AlN (F-43m), fully relaxed (111)[11-2] shear deformation by DFT (r2SCAN) -> length of the most stretched Al–N bond at 0% shear strain 1.891 angstrom, length of the most stretched Al–N bond at 1.4% shear strain 1.891 angstrom, length of the most stretched Al–N bond at 3.5% shear strain 1.892 angstrom, length of the most stretched Al–N bond at 7% shear strain 1.893 angstrom, length of the most stretched Al–N bond at 10.5% shear strain 1.896 angstrom, length of the most stretched Al–N bond at 14% shear strain 1.899 angstrom